Ag2Pt3 (R-3m, #166) | r2SCAN meta-GGA (remark: metallic, and in good metals electrons carry most of the heat) | ratio of bulk to shear moduli (K/G): 3.31 | v_l: 4.05 km/s | sound velocity v_T (shear mode): 1.88 km/s | Debye-averaged speed of sound: 2.12 km/s | Debye temperature (Θ_D): 251 K | amorphous limit of the lattice thermal conductivity: 0.69 W/mK
La4RhAsTe2 (P2/m) | r2SCAN+rVV10 | magnetic moment: 0.05 μB per atom